- MnFe5Al6 (Cmmm), (010) surface, ending in Fe2Al2 over MnFeAl2: r2SCAN work function 4.59 eV
- Hf3NbC2N2(0001) (R-3m), top layer Hf, then C: r2SCAN work function 4.61 eV
- ScNiP(100) (Pnma), top layer Sc, then Ni: r2SCAN work function 2.56 eV
- Mg3ZnIn2 (P4/mmm), (100) surface, ending in Mg (out of 3 Mg) over 2 In (out of ZnIn2) and 3 Mg: r2SCAN work function 3.73 eV
- ZrPtGa (P-62c), (0001) surface, ending in Pt over 3 Ga: r2SCAN work function 4.47 eV
- Sr2MgPt4Sn3(100) (P-4m2), top layer SrPt2Sn2, then SrMgPt2Sn: r2SCAN work function 3.81 eV
- LaRu3Si2 (P6/mmm), (11-21) surface, ending in half a plane of Ru over LaRu2Si2: r2SCAN work function 4.16 eV
- CuSiAsS(11-20) (R3m), top layer CuSiAsS, then CuSiAsS: r2SCAN work function 4.82 eV